Calculated properties

InZr4S8 (R-3m) by r2SCAN → least plasma energy over polarisations 0.54 eV, ratio of the second-greatest to the greatest of the three principal plasma energies 1, share of sunlight that a flat surface absorbs 72 %, transmittance of daylight through a film 10 nm thick 58 %, plasmonic quality −ε1/ε2 at 633 nm 0.00, reflectance at 633 nm 26 %
Fe₁₄CoGa (#65), wavelength: 633, thickness: 10 by r2SCAN → least plasma energy over polarisations 4.83 eV, ratio of the second-greatest to the greatest of the three principal plasma energies 0.94, reflectance at 633 nm 55 %, plasmonic quality −ε1/ε2 at 633 nm 0.16, lightness L* 78, redness a* 1
CaY₃Se₄ (#139) by r2SCAN+rVV10 → least plasma energy over polarisations 3.22 eV, ratio of the second-greatest to the greatest of the three principal plasma energies 1, share of sunlight that a flat surface absorbs 36 %, transmittance of daylight through a film 10 nm thick 86 %, plasmonic quality −ε1/ε2 at 633 nm 2.21, reflectance at 633 nm 70 %
Sc2ZrN3 (Immm) by r2SCAN → least plasma energy over polarisations 5.47 eV, ratio of the second-greatest to the greatest of the three principal plasma energies 1, share of sunlight that a flat surface absorbs 41 %, transmittance of daylight through a film 10 nm thick 94 %, plasmonic quality −ε1/ε2 at 633 nm 1.20, reflectance at 633 nm 51 %
ZrIn (#123), wavelength: 930, thickness: 10 by r2SCAN → least plasma energy over polarisations 4.11 eV, ratio of the second-greatest to the greatest of the three principal plasma energies 1, reflectance at 930 nm 52 %, plasmonic quality −ε1/ε2 at 930 nm 0.00, lightness L* 73, redness a* 4
Sc4In3Al (P4/mmm), wavelength: 1064, thickness: 10 by r2SCAN → least plasma energy over polarisations 3.10 eV, ratio of the second-greatest to the greatest of the three principal plasma energies 1, reflectance at 1064 nm 60 %, plasmonic quality −ε1/ε2 at 1064 nm 0.23, lightness L* 75, redness a* -1
NaSrB₁₂ (#225) by r2SCAN → least plasma energy over polarisations 3.88 eV, ratio of the second-greatest to the greatest of the three principal plasma energies 1, share of sunlight that a flat surface absorbs 59 %, transmittance of daylight through a film 10 nm thick 94 %, plasmonic quality −ε1/ε2 at 633 nm 0.00, reflectance at 633 nm 4 %
Sc₃NCl₃ (#148) by r2SCAN → least plasma energy over polarisations 0.29 eV, ratio of the second-greatest to the greatest of the three principal plasma energies 1, share of sunlight that a flat surface absorbs 65 %, transmittance of daylight through a film 10 nm thick 72 %, plasmonic quality −ε1/ε2 at 633 nm 0.00, reflectance at 633 nm 27 %
Ga3Se4 (P-43m) by r2SCAN+rVV10 → least plasma energy over polarisations 3.58 eV, ratio of the second-greatest to the greatest of the three principal plasma energies 1, share of sunlight that a flat surface absorbs 66 %, transmittance of daylight through a film 10 nm thick 93 %, plasmonic quality −ε1/ε2 at 633 nm 0.00, reflectance at 633 nm 8 %
filled skutterudite LaFe₄As₁₂, wavelength: 5000, thickness: 10 by r2SCAN → least plasma energy over polarisations 1.18 eV, ratio of the second-greatest to the greatest of the three principal plasma energies 1, reflectance at 5000 nm 57 %, plasmonic quality −ε1/ε2 at 5000 nm 0.00, lightness L* 77, redness a* 1
LaReN3 (R-3c) by r2SCAN → least plasma energy over polarisations 5.30 eV, ratio of the second-greatest to the greatest of the three principal plasma energies 0.98, share of sunlight that a flat surface absorbs 52 %, transmittance of daylight through a film 10 nm thick 34 %, plasmonic quality −ε1/ε2 at 633 nm 0.00, reflectance at 633 nm 33 %
MgZr₅N₆ (#12) by r2SCAN+rVV10 → least plasma energy over polarisations 4.75 eV, ratio of the second-greatest to the greatest of the three principal plasma energies 0.88, share of sunlight that a flat surface absorbs 30 %, transmittance of daylight through a film 10 nm thick 70 %, plasmonic quality −ε1/ε2 at 633 nm 2.66, reflectance at 633 nm 82 %
NaFe₄Sb₁₂ skutterudite, wavelength: 633, thickness: 10 by r2SCAN → least plasma energy over polarisations 1.64 eV, ratio of the second-greatest to the greatest of the three principal plasma energies 1, reflectance at 633 nm 57 %, plasmonic quality −ε1/ε2 at 633 nm 0.00, lightness L* 80, redness a* -1
MgTi₄O₈ (#216), wavelength: 633, thickness: 10 by PBEsol → least plasma energy over polarisations 2.51 eV, ratio of the second-greatest to the greatest of the three principal plasma energies 1, reflectance at 633 nm 3 %, plasmonic quality −ε1/ε2 at 633 nm 0.00, lightness L* 33, redness a* -6
Y₂ZrN₃ (#12) by r2SCAN → least plasma energy over polarisations 5.12 eV, ratio of the second-greatest to the greatest of the three principal plasma energies 0.98, share of sunlight that a flat surface absorbs 42 %, transmittance of daylight through a film 10 nm thick 94 %, plasmonic quality −ε1/ε2 at 633 nm 0.70, reflectance at 633 nm 37 %
PbHgSe (#67), wavelength: 633, thickness: 10 by r2SCAN → least plasma energy over polarisations 2.59 eV, ratio of the second-greatest to the greatest of the three principal plasma energies 0.92, reflectance at 633 nm 49 %, plasmonic quality −ε1/ε2 at 633 nm 0.00, lightness L* 77, redness a* -1
Zr₃SiN (#63), wavelength: 633, thickness: 10 by r2SCAN → least plasma energy over polarisations 2.32 eV, ratio of the second-greatest to the greatest of the three principal plasma energies 0.66, reflectance at 633 nm 48 %, plasmonic quality −ε1/ε2 at 633 nm 0.00, lightness L* 74, redness a* 1
Y₆Ga₂Al (#62), wavelength: 555, thickness: 200 by r2SCAN → least plasma energy over polarisations 1.40 eV, ratio of the second-greatest to the greatest of the three principal plasma energies 1, reflectance at 555 nm 52 %, plasmonic quality −ε1/ε2 at 555 nm 0.14, lightness L* 77.3, redness a* 1
Li2PdGe (F-43m), wavelength: 633, thickness: 10 by PBEsol → least plasma energy over polarisations 7.36 eV, ratio of the second-greatest to the greatest of the three principal plasma energies 1, width of the clear window above the lowest plasmon 0.00 eV, reflectance at 633 nm 90 %, plasmonic quality −ε1/ε2 at 633 nm 5.12, lightness L* 91
Y₄Bi₃Te (#139) by r2SCAN → least plasma energy over polarisations 3.25 eV, ratio of the second-greatest to the greatest of the three principal plasma energies 1, share of sunlight that a flat surface absorbs 61 %, transmittance of daylight through a film 10 nm thick 36 %, plasmonic quality −ε1/ε2 at 633 nm 0.00, reflectance at 633 nm 37 %
A15 Nb₃Ga, wavelength: 520, thickness: 10 by r2SCAN → least plasma energy over polarisations 4.57 eV, ratio of the second-greatest to the greatest of the three principal plasma energies 1, reflectance at 520 nm 57 %, plasmonic quality −ε1/ε2 at 520 nm 0.113, lightness L* 81, redness a* 1
NbVInC (#186), wavelength: 633, thickness: 10 by PBEsol → least plasma energy over polarisations 3.15 eV, ratio of the second-greatest to the greatest of the three principal plasma energies 1, reflectance at 633 nm 49 %, plasmonic quality −ε1/ε2 at 633 nm 0.00, lightness L* 77, redness a* -1
Mg₂Ir₆B (#225), wavelength: 633, thickness: 10 by PBEsol → least plasma energy over polarisations 4.43 eV, ratio of the second-greatest to the greatest of the three principal plasma energies 1, reflectance at 633 nm 65 %, plasmonic quality −ε1/ε2 at 633 nm 0.39, lightness L* 83, redness a* -1
InSnBi (I41md), wavelength: 555, thickness: 200 by PBEsol → least plasma energy over polarisations 2.16 eV, ratio of the second-greatest to the greatest of the three principal plasma energies 1, reflectance at 555 nm 47 %, plasmonic quality −ε1/ε2 at 555 nm 0.00, lightness L* 74.8, redness a* 1